Simulation summary

With vdW-DF2, we obtain for a trimethylindium molecule adsorbed on the bare (110) surface of IrO₂ (coverage 0.83 per nm², reacted: split into InCH3 (on Ir and O), CH3 (on O) and CH3 (on Ir), 2 In-C bonds opened) (remark: distant slab atoms move, so it may depend on the cell's size; the thin slab distorts) a shortest In_ads–Ir_surf bond distance of 2.70 Å.